As2 Bi4 S3 in #164 was studied in r2SCAN+rVV10 and r2SCAN, where its total infrared absorption intensity equals 13158 km/mol and its wavenumber of the highest-lying longitudinal polar phonon equals 242 cm^-1.